Computed values

With optB88-vdW//r²SCAN+rVV10, we obtain for bis(ethylbenzene)molybdenum adsorbed on a full inhibitor layer of ethanol (bound by EtOH → C2H5O* + ½ H2; 5.9 per nm²), less one molecule per cell, on clean Mo(110) surface (A = 1.54 nm² per cell) (remark: not checked against measurements; the reference layer relaxed to a lower form) a molecular adsorption energy (negative if bound) of -0.93 eV.
With PBEsol, we obtain for the (22-43) symmetric tilt boundary about the [1-100] axis in hexagonal close-packed Os (remark: not checked against measurements) a separation work of 6.01 J/m².
Calculations on V_Se point defect in a suspended 2H-MoSe2 monolayer with dielectric-dependent range-separated hybrid r²SCAN yield a stable charge state at midgap Fermi level of 0.00 e, a most positive stable charge state of 0.00 e and a most negative stable charge state of -1 e.
With r²SCAN on r²SCAN+rVV10 geometries, we obtain for a freestanding (112)-oriented tetragonal Hf0.5Zr0.5O2 (P42/nmc) thin film with a thickness of 8 cation layers (indexed on a 3.6 × 3.6 × 5.2 Å cell, Hf and Zr in alternate planes, with 1 × (3 O replaced by 2 N) on each face per 37 Å² cell) (remark: not checked against measurements; it may have no barrier to the lower form; rough, as the bare film leaves this phase; only metastable) a formation energy from the clean slab per 2 N substituted for 3 O (NH3 consumed, H2O released, negative if exothermic) of 4.808 eV.
With HSE06-D3(BJ)//r²SCAN+rVV10, we obtain for the reaction [C2H3O2]* + Ru(EtCp)(dmpd) → dmpd* + [C2H3O2]Ru(EtCp) (Ru(EtCp)(dmpd) = (2,4-dimethylpentadienyl)(ethylcyclopentadienyl)ruthenium) at a full inhibitor layer of acetic acid (bound by AcOH + OH* → C2H3O2* + H2O; 0.7 per nm²) on methylated amorphous SiO2 (a model of SiOCH), with 2.8 Si-CH3 and 1.4 OH per nm² (1.45 nm² cell) (remark: not checked against measurements; one patch of a glass that a learned potential made; the slab may have a lower form) a reaction energy to the adsorbed products, relative to the separated reactants of 0.60 eV and a net reaction energy with reactants and products at infinite separation of 1.94 eV.
Calculations on SrHgPb [No. 186] (relaxed using the r2SCAN functional) with r²SCAN + Boltzmann transport with a constant mean free path (remark: not checked against measurements) yield a transverse Lorentz-force magnetoresistance Δρ/ρ (mean over three axes, B × MFP = 100 T nm) of 6.4 %, a transverse Lorentz-force magnetoresistance Δρ/ρ (mean over three axes, B × MFP = 1000 T nm) of 170 %, an orbital Δρ/ρ (B ∥ I, three-axis average, Bℓ = 100 T nm) of 1.9 % and an orbital Δρ/ρ (B ∥ I, three-axis average, Bℓ = 1000 T nm) of 22 %.
Calculations on the acid ionization of [Y(H2O)8]³⁺ in water to H⁺ and the conjugate base [Y(OH)(H2O)7]²⁺ with PBE0-D3(BJ)/SMD//B3LYP-D4 with no outer waters and a literature proton hydration energy (remark: the same calculation in ωB97M-V/SMD missed its lab check; the method's mean absolute error on like measurements is 4.1 log units) yield an acid dissociation constant (pKa) at 25 °C of 9.3.
Calculations on the reaction CH2CHC(C)O* → CHCHC(C)O* + H* on Ru(10-15) with RPBE//rev-vdW-DF2 (remark: not checked against measurements) yield an energy change of the surface reaction, each species adsorbed on its own of 0.34 eV.
Calculations on an inhibitor layer of 3-hexyne (bound by hexyne + H* → C6H11*) on OH-covered Cu2O(100) (5.6 bridging OH per nm²), a model for native Cu oxide (A = 1.43 nm² per cell) with rev-vdW-DF2//r²SCAN+rVV10 (remark: r2SCAN+rVV10 missed its lab check on layers' densities and losses; this layer may not form) yield a saturation packing density, limited by available sites or by a loss of over 0.5 eV in energy gain relative to the first molecule of 2.8 molecules per nm².
Calculations on the second intermediate in the aqueous cleavage of the Si-N bond of SiF3-NHSiH3 (a cluster model of silicon nitride) by F⁻ (1 further explicit water, etchant at 1 mol/L, associative path; at this point: adduct) with B3LYP-D4/C-PCM yield an internuclear distance of the scissile Si–N bond to the leaving group of 2.013 Å, an interatomic distance between Si and O in the new bond of 1.734 Å and a bond angle between the newly attached and departing groups of 89 degrees.
Calculations on a water molecule taken up intact or as two OH groups by an amorphous oxide of indium, gallium and zinc in the atomic ratio 1:2:1 (at a site beside a void where it rests at charge 0 as two hydroxyls, with O bonded to Ga at 1.92 Å, Ga at 2.03 Å, and O bonded to Ga at 1.92 Å, Ga at 2.03 Å, Fermi level at the conduction band minimum, against water vapour) with r2SCAN (remark: a learned potential made the glass; not checked against measurements, and a related check on crystals missed; without dispersion; one site in one model; includes a lasting rearrangement of the glass) yield an E_form, charge state 0 of -1.37 eV.
Calculations on antipolar orthorhombic Pbca HfO2 with an aluminum cation fraction of 6.25% and a compensating oxygen-vacancy concentration of 1.56% of O sites (lattice-matched to the polar phase's (001) plane under -1% biaxial strain, own minimum-energy orientation, cation disorder from a single Hf30Al2O63 SQS) with LDA (remark: not checked against measurements) yield a short lattice constant of the pseudocubic cell of 4.909 Å, an intermediate pseudo-cubic cell parameter of 5.002 Å and a pseudocubic long-axis length of 5.115 Å.
Calculations on an O atom (bonded to 1 In, 1 Ga and 1 Zn; 3.63 Å from the defect) at an O vacancy holding one H (charge +1; as H on metal; the missing O was bonded to 3 Ga and 1 Zn; nearest metals Ga at 1.8 Å, Ga at 2.2 Å, Ga at 2.3 Å, Zn at 2.3 Å and Ga at 2.9 Å) in amorphous In-Ga-Zn-O (In:Ga:Zn = 1:3:2) with HSE06 on r²SCAN geometries (remark: such values missed their lab check; a learned potential made the glass) yield a C_Q(¹⁷O) of 3.48 MHz.
With r²SCAN+rVV10, we obtain for a free-standing (001) film of 8 cation layers cut from polar orthorhombic (Pca21) ZrO2 (polar axis c, with 2 H2O taken up on each face and 1 × (H⁺ taken off on the positive face and H⁺ added on the negative face) per 27 Å² cell) (remark: not checked against measurements; sensitive to the arrangement of H; the k-mesh can miss a band edge) an ionization energy at the positive polar face of 6.04 eV, an IE of the P⁻ face of 5.39 eV, an electron affinity (positive polarization face) of 1.85 eV, an electron affinity (negative polarization face) of 1.20 eV and a computed band-gap energy (counting any surface states) of 4.2 eV.
Calculations on an O atom (bonded to 3 Ga; 4.00 Å from the defect) at interstitial H (charge -1; as H on metal; nearest metals Ga at 1.6 Å, Ga at 2.4 Å, Ga at 2.6 Å, Ga at 2.9 Å and Ga at 2.9 Å) in a-Ga2O3 with HSE06 on r²SCAN geometries (remark: such values missed their lab check; a learned potential made the glass; the structure isn't a minimum in HSE06; usually not the lowest form at this charge) yield a C_Q(¹⁷O) of 6.30 MHz.
Calculations on the gas-phase dissociative electron attachment e⁻ + AlMe2(CH2SiMe3) → AlMe(CH2SiMe3)⁻ + CH3 with B2GP-PLYP-D3(BJ)//ωB97X-D3(BJ) (remark: not checked against measurements) yield a thermodynamic threshold (T = 0 K) of 2.50 eV.
With ωB97M-V/SMD//B3LYP-D4 with no outer waters, we obtain for [Ti(C6H5O3)(OH)3(H2O)](aq) (distorted octahedral, singlet, ligand bound by 1 carbonyl O and 1 phenolic O; ligand, in any protonation state: maltolate) an energy of the highest occupied molecular orbital of -8.640 eV, a LUMO energy (may be a diffuse state) of 0.288 eV, a continuum-model energy of solvation of -129.4 kJ/mol and a μ of 13.53 D.
Calculations on an O atom (bonded to 2 In and 2 Zn; 3.93 Å from the defect) at interstitial H (charge +1; as a hydroxyl; nearest metals Zn at 2.5 Å, In at 2.6 Å, In at 2.6 Å, In at 2.7 Å and Ga at 2.9 Å) in amorphous InGaZnO4 of low density (5.53 g/cm³) with HSE06 on r²SCAN geometries (remark: such values missed their lab check; a learned potential made the glass) yield a C_Q(¹⁷O) of -1.87 MHz.
With HSE06 on r²SCAN geometries, we obtain for an O atom (bonded to 1 In and 3 Zn; 2.71 Å from the defect) at interstitial H (charge -1; as H on metal; nearest metals Zn at 1.6 Å, Zn at 1.7 Å, In at 2.7 Å, Zn at 2.7 Å and In at 2.8 Å) in amorphous oxide of In and Zn in the atomic ratio 1:3 (remark: such values missed their lab check; a learned potential made the glass; usually not the lowest form at this charge) a C_Q(¹⁷O) of 2.56 MHz.
Calculations on scandium-doped Hf0.5Zr0.5O2 in the polar Pca2_1 phase, Sc on 6.25% of cation sites with compensating V_O on 1.56% of O sites ((111) thin film, in-plane biaxial strain 0%, one Hf15Zr15Sc2O63 quasirandom supercell, homogeneous ferroelectric switching along the Pbcm path in which O²⁻ penetrates the cation planes) with HSE06 on r²SCAN+rVV10 geometries (remark: not checked against measurements) yield a polarization switching barrier of 177.8 meV per formula unit.
Calculations on the elementary step Co(CO)3(NO)* + * → Co(CO)2(NO)* + CO* on Co(0001) with harmonic transition-state theory on RPBE//rev-vdW-DF2 (remark: a ligand is bound by another atom than usual; it probably has a faster way to split; no saddle, as the path falls straight to the products) yield a log10 of the forward rate constant in s⁻¹ at 200 °C of 6.6, a log10 of the forward rate constant in s⁻¹ at 300 °C of 7.6 and a log10 of the forward rate constant in s⁻¹ at 400 °C of 8.3.
With PBE0-D3(BJ), we obtain for gaseous AsCl2(NHMe) a μ of 2.92 D, an energy of the highest occupied molecular orbital of -7.78 eV, a computed ε_LUMO − ε_HOMO of 6.39 eV, a vibrational zero-point energy of 150.3 kJ/mol, a standard absolute molar entropy, 298 K of 371 J/(mol K) and a harmonic frequency of the strongest IR band of 493 cm^-1.
Calculations on Mo(NtBu)2(NMe2)2 adsorbed on bare β-Mo2N(001) (non-dissociative adsorption, θ = 0.69 nm⁻²) with r²SCAN+rVV10 (remark: the surface is metastable, as it has a lower form) yield a net QTAIM charge of the adsorbate of -1.49 e and a change in surface work function due to the adsorbate of -0.97 eV.
Calculations on Co migration by the vacancy mechanism in TiB2 [P6/mmm] (on Ti's site, paired with a vacancy of Ti, rich limits set by the pure elements or spontaneous vacancies, ignoring other compounds) with PBEsol on r²SCAN geometries (remark: the same calculation in r2SCAN missed its lab check; may not be converged with the cell's size; diffusion in real samples may be far faster) yield a diffusion activation energy at the equilibrium vacancy concentration under Ti-rich conditions of 10.58 eV and a diffusion activation energy at the equilibrium vacancy concentration under B-rich conditions of 7.19 eV.